| compound | space group | system | method | result | measured |
|---|---|---|---|---|---|
| monoclinic Ge₄STe₂Se | Pm, #6 | - | rVV10 | volume per atom 27.1 Å3/atom | - |
| tetragonal RbCuHfN₂ | P4̄m2, #115 | - | DFT-PBE | calculated bandgap 0.20 eV | - |
| monoclinic Sn₅ZnO₆ | Pm, #6 | - | PBE+D3(BJ) | lowest optical phonon frequency at Γ (imaginary shown as negative) 50.35 cm-1; orientationally averaged electronic relative permittivity εr,∞ 7.430; long-wavelength refractive index n∞ averaged over polarisation directions 2.726 | - |
| CoZn | P6/mmm | (10-10) surface, 7.1 Å film | DFT-PBE | mean NN distance 2.448 Å; film thickness measured between the outermost atomic centers 5.198 Å; shortest nearest-neighbor distance 2.412 Å | - |
| InAlNSb | P3m1 | - | PET-OMAD-S (machine-learned potential) | volume per atom 21.4 Å3/atom | - |
| monoclinic Zn₄SSeTe₂ | Cm, #8 | (010)-oriented surface, 10.4 Å thick film | DFT-r2SCAN | calculated bandgap 2.23 eV | - |
| MnP-type platinum silicide | - | (001)-oriented surface, 5.9 Å thick film | SevenNet-l3i5 (machine-learned potential) | γ_surf 1.25 J/m^2 | - |
| hexagonal MoSeTe | P6₃mc, #186 | free-standing 2D crystal, layer count 1 | PBE+D3(BJ) | cleavage energy 0.61 J/m^2 | - |
| Hg6SeTe5 | Cm | (010) surface, 6.8 Å film | PBE+D3 | ionization potential 4.85 eV | - |
| orthorhombic perovskite lanthanum scandate | - | (001)-oriented surface, 8.5 Å thick film | DFT-PBEsol | ionization potential 5.71 eV | - |
| triclinic Pb₂BiSb₃O₆S₆ | P1, #1 | - | DFT-PBEsol | K0 64 GPa | - |
| orthorhombic TaIrSi₂ | Pmn2₁, #31 | (100)-oriented surface, 8.3 Å thick film | DFT-PBE | DOS near EF (about ±0.2 eV) 0.567 states/eV per atom | - |
| tetragonal LaNi₂P₂ | I4/mmm, #139 | (100)-oriented surface, 8.0 Å thick film | DFT-PBE | mean NN distance 2.363 Å; film thickness measured between the outermost atomic centers 6.252 Å; shortest nearest-neighbor distance 2.187 Å | - |
| 2H-tin disulfide | - | free-standing 2D crystal, layer count 1 | PBE+D3 | calculated bandgap 1.51 eV | SnS2 (P-3m1): band gap = 2.27 eV (monolayer) |
| rhombohedral LiGaAsI | R3m, #160 | (112̄0)-oriented surface, 6.2 Å thick film | DFT-r2SCAN | EA 4.10 eV | - |
| monoclinic Cd₃STe₂ | Cm, #8 | - | DFT-r2SCAN | volume per atom 31.7 Å3/atom | - |